the TlOCl(0001) surface (space group R3̄m, #166) was studied in r2SCAN+rVV10, where its semi-local DFT ionization potential (IP) equals 8.29 eV and its χ (semilocal DFT) equals 7.11 eV.
Within r2SCAN+rVV10, the AlCdBr₃Cl(001) surface (space group P1̄, #2) is found to have a semi-local DFT ionization potential (IP) of 6.37 eV and a χ (semilocal DFT) of 3.23 eV.